Calculated properties

We ran r2SCAN+rVV10 on Sm(NH2SO3)3·2H2O (010) (space group P-1, #2) (top layer 3 H, then NH2O, from the bulk band edges) (remark: 4f levels left out) and found that its electron affinity is 1.02 eV.
We ran HSE06 on the (1-10) surface of La(H2PO2)3·H2O (space group P-1) (ending in H over H2O, PO, 2 H, O, PO, H, LaP and 2 O, from the bulk band edges) and found that its electron affinity is 0.95 eV.
We ran r²SCAN on the (100) surface of BiSc3S6 (space group P21/m) (ending in S over Sc, S and S, from the bulk band edges) and found that its electron affinity is 3.80 eV.
When the (100) surface of CaTiGeO5 (space group C2/c) (ending in O over O and CaTiGeO, from the bulk band edges) is calculated with HSE06, the electron affinity is 3.63 eV.
We ran r2SCAN+rVV10 on a (001)-oriented surface of copper indium tin selenide (CuInSnSe4) (space group I-4, #82) (top layer Sn, then 2 Se, from the bulk band edges) and found that its electron affinity is 4.07 eV.
We ran HSE06 on the (010) surface of LaAuO3 (space group Pbcm) (ending in LaO2 over Au, from the bulk band edges) and found that its electron affinity is 2.62 eV.
When a (001)-oriented surface of potassium tin selenide (K2SnSe3) (space group P-1, #2) (top layer Se, then K, from the bulk band edges) is calculated with r2SCAN+rVV10, the electron affinity is 2.98 eV.
When a (11-1)-oriented surface of barium erbium ruthenium oxide (Ba4ErRu3O12) (space group Cm, #8) (top layer BaO3, then Ru, from the bulk band edges) is calculated with r²SCAN (remark: 4f levels left out), the electron affinity is 3.43 eV.
When ordered Ge0.3125Si0.6875 (100) (space group Cm, #8) (top layer Ge2Si2, then GeSi3 and Ge2Si2, from the bulk band edges) is calculated with HSE06, the electron affinity is 4.05 eV.
When monoclinic copper niobate (001) (top layer O, then 2 O, from the bulk band edges) is calculated with r²SCAN, the electron affinity is 6.27 eV.
We ran r²SCAN on a (001)-oriented surface of pekovite (SrSi2B2O8) (top layer 2 Si, then 3 O, from the bulk band edges) and found that its electron affinity is 1.60 eV.
We ran HSE06 on BeSiAsP (001) (space group I212121, #24) (top layer half a layer of As, then BeSi, from the bulk band edges) and found that its electron affinity is 4.49 eV.